Formula, Space group, Functional, Result
C6H5K2NaO7, P-1, r²SCAN+rVV10, "electrons per atom (filled shells, K 3p) 6.0; band centre from the valence band top (filled shells, K 3p) -11.59 eV; electrons per atom (filled shells, H 1s) 0.6; band centre from the valence band top (filled shells, H 1s) -5.17 eV; electrons per atom (filled shells, C 2p) 2.3; band centre from the valence band top (filled shells, C 2p) -5.22 eV"
Ag₆(AsF₆)F₆, R-3, r2SCAN, magnetisation 0.040 T; spin polarisation at Fermi level -92 %
NpAsS, P2₁/m, r2SCAN, states at the Fermi level per eV per atom of its element (Np 6d) 0.039; states at the Fermi level per eV per atom of its element (Np 5f) 0.16; states at the Fermi level per eV per atom of its element (As 4s) 0.016; states at the Fermi level per eV per atom of its element (As 4p) 0.089; states at the Fermi level per eV per atom of its element (S 3p) 0.022
C₇H₁₄INaO₆, C222₁, r²SCAN+rVV10, calculated least direct gap 5.41 eV; calculated band gap with spin-orbit coupling 5.24 eV
Ac₃O₄I, P4/mmm, r²SCAN shifted to the HSE06 gap, refractive index at 589 nm (across c) 2.09; refractive index at 589 nm (along c) 2.03
YSc4Mg, P4/mmm, r2SCAN, volume 25.9 Å³/atom
Nb3Ru5, Cmmm, r2SCAN, states at the Fermi level 0.60 per eV per atom
Fe₄OF₆, P4₂/nmc, r²SCAN+U shifted to the HSE06 gap, refractive index at long wavelengths 1.67; electronic permittivity 2.77; refractive index at 589 nm 1.69; birefringence at long wavelengths 0.032; birefringence at 589 nm 0.035; Abbe number 38
Cr₂MnC₂, Cmcm, r2SCAN, log moment slope with log volume 2.77; hydrostatic bulk modulus 219 GPa
VMnFe₄Si₂, R-3m, r2SCAN, interband ε2 (0.5 eV) 23; interband ε2 (0.75 eV) 15; interband ε2 (1 eV) 15; interband ε2 (1.25 eV) 20; interband ε2 (1.5 eV) 27; interband ε2 (2 eV) 31
RbCuSe4, P212121, r²SCAN+rVV10, distance to the next valence band 0.00 eV
Nb₅VIr₂, P-4m2, r2SCAN, width of hyperbolic range 0.00 eV; mean interband ε2 from 800 to 2500 nm 63